Cd5HgS3Se3 in Cm, monoclinic | TM (remark: doubtful: it includes the strain energy of another functional's geometry) | energy of mixing from Hg2SSe and Cd2SSe in the R3m structure 4.497 meV/atom